DFT results

vysotskite (PdS) (P42/m), +1.2% uniaxial strain along [100] / DFT-PBEsol / total energy per atom referenced to zero strain: 0.679 meV atom⁻¹ / σ (uniaxial, tension positive): 1.127 GPa